[DFT-PBEsol] Bi1 Sb3 Te6, 2D sheet: a-axis length = 4.261 Å, unit cell dimension b = 7.393 Å, mean nearest-neighbour (NN) spacing = 3.009 Å, z_max − z_min of the atomic positions = 7.410 Å, mean bond length at the Te site for 3-fold coordination = 3.045 Å
[DFT-PBE] Co1 Cu1 Ni2 [P4mm, #99]: a-axis length = 2.493 Å, unit-cell parameter c = 7.170 Å, density = 8.938 g/cm^3, mean nearest-neighbour (NN) spacing = 2.479 Å, shortest interatomic distance = 2.465 Å
[DFT (r2SCAN)] Ga4 Ti5 [P6₃/mcm, #193]: a-axis length = 7.822 Å, unit-cell parameter c = 5.394 Å; vs measured: a = 7.861, c = 5.452 Å (Ga4 Ti5 type)
[DFT-PBEsol] Te4 Ti1 Zr1, 2D sheet: a-axis length = 3.750 Å, unit cell dimension b = 6.514 Å, mean nearest-neighbour (NN) spacing = 2.786 Å, z_max − z_min of the atomic positions = 3.649 Å, mean bond length at the Te site for 3-fold coordination = 2.816 Å
[DFT-PBEsol] InScZnO4 [R3m], Sn substituting for In, 1 in 4: a-axis length = 3.403 Å, unit-cell parameter c = 26.51 Å, average distance from the impurity site to the 6 nearest atoms = 2.158 Å, ΔV/V (per-atom volumes) = 0.966 %
[DFT-PBEsol] Al5 Co4 Ti3 [Pm, #6], Hf_Ti (site 3 of 3), 1 in 6: a-axis length = 5.415 Å, unit cell dimension b = 3.666 Å, unit-cell parameter c = 8.563 Å, average distance from the impurity site to the 12 nearest atoms = 2.733 Å, ΔV/V (per-atom volumes) = 1.746 %
[DFT-PBEsol] Ge1 Si11 [P3m1, #156], P_Si (site 3 of 11), 1 in 44: a-axis length = 3.848 Å, unit-cell parameter c = 18.95 Å, average distance from the impurity site to the 4 nearest atoms = 2.347 Å, ΔV/V (per-atom volumes) = -0.434 %
[DFT-PBE] SnSiO4 [Cmmm]: a-axis length = 6.328 Å, unit cell dimension b = 6.506 Å, unit-cell parameter c = 2.979 Å, density = 5.708 g/cm^3, mean nearest-neighbour (NN) spacing = 1.854 Å, mean bond length at the Sn site for 6-fold coordination = 2.059 Å
[DFT-PBEsol] AgAlSSe [Cc]: a-axis length = 8.151 Å, unit cell dimension b = 8.169 Å, unit-cell parameter c = 6.687 Å, density = 4.575 g/cm^3, mean nearest-neighbour (NN) spacing = 2.356 Å, conventional unit cell angle β = 126.7 deg
[DFT-PBEsol] AlBN2 [R3m]: a-axis length = 2.847 Å, unit-cell parameter c = 14.01 Å, density = 3.333 g/cm^3, mean nearest-neighbour (NN) spacing = 1.642 Å, mean bond length at the Al site for 4-fold coordination = 1.824 Å
[DFT-PBEsol] As1 In3 Sb2 [P3m1, #156], Se_As, 1 in 4: a-axis length = 4.548 Å, unit-cell parameter c = 11.03 Å, average distance from the impurity site to the 4 nearest atoms = 2.792 Å, ΔV/V (per-atom volumes) = 1.372 %
[DFT-PBEsol] β-silicon nitride, C_N (site 1 of 2), 1 in 16: a-axis length = 7.690 Å, unit-cell parameter c = 2.905 Å, average distance from the impurity site to the 3 nearest atoms = 1.815 Å, ΔV/V (per-atom volumes) = 1.447 %
[DFT-PBE] Co1 Pd1 [R-3m, #166]: a-axis length = 2.683 Å, unit-cell parameter c = 12.87 Å
[DFT-PBE] Pd1 Pt1 Si2 [P2₁/m, #11]: a-axis length = 5.617 Å, unit cell dimension b = 3.586 Å, unit-cell parameter c = 6.046 Å, density = 9.754 g/cm^3, mean nearest-neighbour (NN) spacing = 2.445 Å, conventional unit cell angle β = 90.15 deg
[DFT (r2SCAN)] K2 O6 Sb1 Ta1 [P4/mmm, #123], N_O (next to 1 Sb and 1 Ta), 8.33% N: a-axis length = 3.996 Å, unit-cell parameter c = 7.994 Å, average distance from the impurity site to the 2 nearest atoms = 2.014 Å, ΔV/V (per-atom volumes) = 1.286 %
[DFT-PBEsol] Sc3In2N5 [I4/mmm]: a-axis length = 3.209 Å, unit-cell parameter c = 22.90 Å, density = 6.120 g/cm^3, mean nearest-neighbour (NN) spacing = 2.238 Å, shortest interatomic distance = 2.191 Å